formula  space group  system  method  d(Be–O) of the most stretched bond at tensile strain ε = 10% [Å]  d(Be–O) of the most stretched bond at tensile strain ε = 11.2% [Å]  d(Be–O) of the most stretched bond at tensile strain ε = 12.5% [Å]
BeO  P63mc  wurtzite, uniaxial tension along [0001], all other stress components relaxed  r2SCAN  1.872  1.925  2.008